{"compound": "double perovskite NbO₆ScSr₂", "space_group": "P2₁/c", "method": "DFT-r2SCAN", "conduction-band effective mass [m_e]": 0.95}
{"compound": "cesium potassium silver arsenide (Cs₂KAg₃As₂)", "space_group": "R3̄m", "method": "r²SCAN+rVV10", "conduction-band effective mass [m_e]": 0.45}
{"compound": "rubidium lanthanum indium oxide (Rb₃La₂InO₆)", "space_group": "C2/m", "method": "DFT-r2SCAN", "conduction-band effective mass [m_e]": 0.46}
{"compound": "cerium rhodium selenide (CeRhSe₃)", "space_group": "Pnma", "method": "DFT-r2SCAN", "conduction-band effective mass [m_e]": 0.96}
{"compound": "Cs4TeO5", "space_group": "I4", "method": "DFT-r2SCAN", "conduction-band effective mass [m_e]": 0.56}
{"compound": "Br₂Cl₂ORbTa", "space_group": "C2", "method": "r²SCAN+rVV10", "conduction-band effective mass [m_e]": 2.50}
{"compound": "holmium thulium nitride (HoTm₅N₆)", "space_group": "C2/m", "method": "DFT-r2SCAN", "conduction-band effective mass [m_e]": 0.20}
{"compound": "CsFeIO6", "space_group": "P312", "method": "DFT-r2SCAN", "conduction-band effective mass [m_e]": 4.70}
{"compound": "barium yttrium gold selenide (BaYAuSe₃)", "space_group": "P2₁/m", "method": "r²SCAN+rVV10", "conduction-band effective mass [m_e]": 0.45}
{"compound": "SrAgPaS4", "space_group": "Imma", "method": "r²SCAN+rVV10", "conduction-band effective mass [m_e]": 8.10}
{"compound": "Sr3MnHf2O9", "space_group": "P-3m1", "method": "r²SCAN+U", "conduction-band effective mass [m_e]": 2.60}
{"compound": "Cl₈FPu₂", "space_group": "P1̄", "method": "r²SCAN+rVV10", "conduction-band effective mass [m_e]": 14.00}
{"compound": "Cl₄OTaTl", "space_group": "C2", "method": "r²SCAN+rVV10", "conduction-band effective mass [m_e]": 1.00}
{"compound": "LiLaPdSn", "space_group": "F-43m", "method": "DFT-r2SCAN", "conduction-band effective mass [m_e]": 0.48}
{"compound": "francium rubidium lanthanum fluoride (Fr₂RbLaF₆)", "space_group": "Fm3̄m", "method": "DFT-r2SCAN", "conduction-band effective mass [m_e]": 0.45}
{"compound": "GdNbO4", "space_group": "C2/c", "method": "DFT-r2SCAN", "conduction-band effective mass [m_e]": 2.10}